We ran r2SCAN on the recoil ejection of HfF from the surface of bare m-HfO₂(1̄11) surface with HF added (3.1 per nm²) (kick along the outward normal to the group HfF as a whole, which has 5 Hf-O bonds to the surface and whose Hf lies 2.23 Å below the highest atom, 1.31 nm² cell at 0 K) (remark: not checked against measurements) and found that its energy required to fully detach neutral HfF without re-optimisation of either fragment is 20.05 eV.